MACE-MPA-0 (machine-learned potential) predicts that Au4Cu (I4/mmm) has a lowest Γ-point phonon frequency excluding acoustic modes (imaginary reported as negative) of 43.70 cm-1.
PBEsol gives VCr2GaB4 (Pmmm) a lowest Γ-point phonon frequency excluding acoustic modes (imaginary reported as negative) of 149.8 cm-1.